First-principles data

C14 HfMn2 (space group P63/mmc)
functional: HSEsol
m_spin(Hf): 0.44 μ_B
m_spin(Mn): 4.01 μ_B

rocksalt lead(II) sulfide, on the r2SCAN+rVV10 structure
functional: LC-ωPBE
calculated lowest direct bandgap: 4.66 eV
measured: smallest direct gap 0.41 eV (rocksalt, 300 K, direct)